Compound; Case; Method; Result
gaseous InOF; name: fluorooxoindium; ωB97M-V//ωB97X-D3(BJ); "contribution of oxygen 2p atomic orbitals to the molecular orbital that loses an electron on vertical ionization 90 %; contribution of indium 5p atomic orbitals to the molecular orbital that loses an electron on vertical ionization 7 %; r_rms (ionized orbital, vertical ionization) 1.1 Å"
gaseous AsOCl; name: chlorooxoarsenic; ωB97M-V//ωB97X-D3(BJ); "contribution of oxygen 2p atomic orbitals to the molecular orbital that loses an electron on vertical ionization 64 %; contribution of chlorine 3p atomic orbitals to the molecular orbital that loses an electron on vertical ionization 21 %; contribution of arsenic 4s atomic orbitals to the molecular orbital that loses an electron on vertical ionization 8 %; contribution of arsenic 4p atomic orbitals to the molecular orbital that loses an electron on vertical ionization 5 %; r_rms (ionized orbital, vertical ionization) 1.7 Å"